Simulation summary

Pb6SeTe5 (P-3m1, no. 164) by MACE-MPA-0 (machine-learned potential) → Hill shear modulus 20.73 GPa, Young's modulus (Voigt–Reuss–Hill average) 52.87 GPa, elastic tensor component C11 65.35 GPa, elastic tensor component C12 21.98 GPa, elastic tensor component C13 30.32 GPa, elastic tensor component C33 56.87 GPa
Sn2Si3GeN8 (Pm) by DFT-PBEsol → Hill shear modulus 67.47 GPa, Young's modulus (Voigt–Reuss–Hill average) 174.9 GPa, frequency of the highest optical mode at Γ in the computed cell 981.4 cm^-1, energy of mixing ΔE_mix (reference states: SnGe2N4 and SnSi2N4, both in space group Pm) -11.69 meV atom⁻¹, Poisson's ratio from the Hill-averaged bulk and shear moduli 0.296, empirically predicted hardness HV 10.19 GPa